| formula | system | functional | remark | result |
|---|---|---|---|---|
| non-crystalline InGaZnO₄ formed by cooling at 270 kelvin per picosecond | O atom (bonded to 2 Ga and 1 Zn; 1.57 Å from the defect) at interstitial H (charge -1; as a hydroxyl; nearest metals Ga at 2.3 Å, Ga at 2.6 Å, In at 2.9 Å, Ga at 2.9 Å and Zn at 3.0 Å) | DFT (r2SCAN) | such values missed their lab check; a learned potential made the glass; metals trap two of the electrons, and in HSE06 such forms are almost never as stable as charge +1; includes a lasting rearrangement of the glass | quadrupole coupling C_Q of ¹⁷O -2.35 MHz; field-gradient asymmetry η 0.38 |
| a-In–Ga–Zn–O with cation ratio In:Ga:Zn = 1:4:1 | O atom (bonded to 2 Ga and 1 Zn; 3.26 Å from the defect) at interstitial H (charge +1; as a hydroxyl; nearest metals In at 2.4 Å, Ga at 2.5 Å, Ga at 2.6 Å, Ga at 2.8 Å and Ga at 3.0 Å) | DFT (r2SCAN) | such values missed their lab check; a learned potential made the glass | quadrupole coupling C_Q of ¹⁷O 5.53 MHz; field-gradient asymmetry η 0.39 |
| a-In–Ga–Zn–O with cation ratio In:Ga:Zn = 4:1:1 | O atom (bonded to 3 In; 3.88 Å from the defect) at an O vacancy holding two H (charge +2; as one H on metal and a hydroxyl; the missing O was bonded to 2 In, 1 Ga and 1 Zn; nearest metals In at 1.6 Å, Ga at 2.4 Å, In at 2.5 Å, Zn at 2.8 Å and In at 3.7 Å) | HSE06 on r2SCAN geometries | such values missed their lab check; a learned potential made the glass | quadrupole coupling C_Q of ¹⁷O 4.19 MHz |
| indium zinc oxide (amorphous, 5 In per 1 Zn) | O atom (bonded to 3 In; to 4 In without the defect; 1.83 Å from the defect) at an O vacancy (charge +2; the missing O was bonded to 4 In; nearest metals In at 2.1 Å, In at 2.2 Å, In at 2.3 Å, In at 2.3 Å and In at 3.4 Å) | DFT (r2SCAN) | such values missed their lab check; a learned potential made the glass; includes a lasting rearrangement of the glass | quadrupole coupling C_Q of ¹⁷O 4.65 MHz; field-gradient asymmetry η 0.15 |
| amorphous In-Ga-Zn oxide (In:Ga:Zn = 3:2:1) | O atom (bonded to 1 In, 1 Ga and 1 Zn; to 1 In and 2 Ga without the defect; 3.13 Å from the defect) at an O vacancy (charge +2; the missing O was bonded to 3 In and 1 Ga; nearest metals Ga at 2.1 Å, In at 2.3 Å, In at 2.4 Å, In at 2.8 Å and Zn at 2.9 Å) | DFT (r2SCAN) | such values missed their lab check; a learned potential made the glass; includes a lasting rearrangement of the glass | quadrupole coupling C_Q of ¹⁷O 4.85 MHz; field-gradient asymmetry η 0.52 |
| a-In–Ga–Zn–O with cation ratio In:Ga:Zn = 2:2:1 | O atom (bonded to 3 In and 1 Zn; to 3 In without the defect; 3.78 Å from the defect) at interstitial H (charge -1; as H on metal; nearest metals Zn at 1.6 Å, In at 2.1 Å, Ga at 2.7 Å, In at 2.8 Å and In at 3.3 Å) | HSE06 on r2SCAN geometries | such values missed their lab check; a learned potential made the glass; usually not the lowest form at this charge; includes a lasting rearrangement of the glass | quadrupole coupling C_Q of ¹⁷O -3.41 MHz |
| a-In–Ga–Zn–O with cation ratio In:Ga:Zn = 1:2:1 | O atom (bonded to 1 In and 2 Ga at 1.85 to 2.11 Å), defect-free, quenched sample 2 | HSE06 on r2SCAN geometries | such values missed their lab check; a learned potential made the glass | quadrupole coupling C_Q of ¹⁷O 6.16 MHz |
| indium gallium oxide (amorphous, 3 In per 1 Ga) | O atom (bonded to 4 In; 3.74 Å from the defect) at an O vacancy holding one H (charge +1; as H on metal; the missing O was bonded to 1 In and 2 Ga; nearest metals Ga at 1.7 Å, In at 2.2 Å, Ga at 2.4 Å, Ga at 2.7 Å and Ga at 3.5 Å) | LAK on r2SCAN geometries | such values missed their lab check; a learned potential made the glass | quadrupole coupling C_Q of ¹⁷O 3.55 MHz |
| a-In–Ga–Zn–O with cation ratio In:Ga:Zn = 2:1:2 | O atom (bonded to 2 In and 1 Ga; to 2 In, 1 Ga and 1 Zn without the defect; 2.23 Å from the defect) at an O vacancy holding two H (charge 0; as two H on metals; the missing O was bonded to 2 In, 1 Ga and 1 Zn; nearest metals Zn at 1.9 Å, In at 2.2 Å, Ga at 2.3 Å, In at 2.6 Å and Zn at 3.1 Å) | LAK on r2SCAN geometries | such values missed their lab check; a learned potential made the glass; includes a lasting rearrangement of the glass | quadrupole coupling C_Q of ¹⁷O 4.75 MHz |
| a-In–Ga–Zn–O with cation ratio In:Ga:Zn = 4:2:3 | O atom (bonded to 2 In and 1 Zn; 3.13 Å from the defect) at an O vacancy (charge +2; the missing O was bonded to 2 In, 1 Ga and 1 Zn; nearest metals In at 2.0 Å, Zn at 2.3 Å, Ga at 2.3 Å, In at 2.7 Å and In at 3.4 Å) | DFT (r2SCAN) | such values missed their lab check; a learned potential made the glass; the structure isn't a minimum in HSE06 | quadrupole coupling C_Q of ¹⁷O 5.41 MHz; field-gradient asymmetry η 0.54 |
| indium zinc oxide (amorphous, 1 In per 1 Zn) | O atom (bonded to 4 In and 1 Zn at 2.00 to 2.62 Å), defect-free, quenched sample 3 | HSE06 on r2SCAN geometries | such values missed their lab check; a learned potential made the glass | quadrupole coupling C_Q of ¹⁷O 3.55 MHz |
| indium gallium oxide (amorphous, 1 In per 5 Ga) | O atom (bonded to 3 Ga at 1.84 to 1.98 Å) (the 3rd highest in coupling of 4 such), defect-free, quenched sample 1 | LAK on r2SCAN geometries | such values missed their lab check; a learned potential made the glass | quadrupole coupling C_Q of ¹⁷O 5.43 MHz |
| amorphous In-Zn oxide (In:Zn = 1:3) | O atom (bonded to 1 In and 4 Zn; 3.93 Å from the defect) at an O vacancy (charge 0; the missing O was bonded to 1 In and 3 Zn; nearest metals Zn at 1.8 Å, Zn at 1.8 Å, Zn at 1.8 Å, In at 2.2 Å and Zn at 3.1 Å) | HSE06 on r2SCAN geometries | such values missed their lab check; a learned potential made the glass; includes a lasting rearrangement of the glass | quadrupole coupling C_Q of ¹⁷O 1.76 MHz |
| amorphous In-Ga-Zn oxide (In:Ga:Zn = 3:1:1) | O atom (bonded to 2 In and 1 Ga; 3.99 Å from the defect) at interstitial H (charge +1; as a hydroxyl; nearest metals In at 2.5 Å, Ga at 2.6 Å, In at 2.7 Å, In at 2.7 Å and In at 2.8 Å) | DFT (r2SCAN) | such values missed their lab check; a learned potential made the glass | quadrupole coupling C_Q of ¹⁷O 3.06 MHz; field-gradient asymmetry η 0.32 |
| gallium zinc oxide (amorphous, 1 Ga per 2 Zn) | O atom (bonded to 4 Zn at 2.01 to 2.04 Å), defect-free, quenched sample 1 | DFT (r2SCAN) | such values missed their lab check; a learned potential made the glass | quadrupole coupling C_Q of ¹⁷O 3.58 MHz; field-gradient asymmetry η 0.37 |
| indium zinc oxide (amorphous, 1 In per 5 Zn) | O atom (bonded to 1 In and 3 Zn; 2.42 Å from the defect) at interstitial H (charge -1; as H on metal; nearest metals Zn at 1.6 Å, Zn at 1.7 Å, Zn at 2.7 Å, Zn at 2.8 Å and In at 2.8 Å) | DFT (r2SCAN) | such values missed their lab check; a learned potential made the glass; usually not the lowest form at this charge | quadrupole coupling C_Q of ¹⁷O 2.28 MHz; field-gradient asymmetry η 0.62 |